* α-cristobalite SiO2(101) surface with 4.9 single silanol groups per nm², band of the O-H stretch of OH bonded to Si (one mode per cell) at the reacting site after the step Ge-O-H* + HfCl4 → Ge-O-HfCl3* + HCl (earlier: GeCl4 binds at O-H and loses Cl as HCl, then H2O replaces the grafted group's Cl with OH, releasing HCl (three times)), cell area 1.6 nm²: GGA-PBEsol (remark: the product may have lower forms) mean length of the stretching bonds 0.976 Å
* Si(100)-(2×1), with one H on each dimer atom, band of the Si-H stretch of SiH bonded to three Si (the lower in wavenumber of 2 such; one mode per cell) at the reacting site after the step Si-H* + Hf(NEt2)4 → Si-Hf(NEt2)3* + HNEt2, 1.2 nm² cell: r²SCAN+rVV10 (remark: the product may have lower forms) mean length of the stretching bonds 1.496 Å, Cartesian force constant between the bond's two atoms (along the bond) 15.6 eV/Å²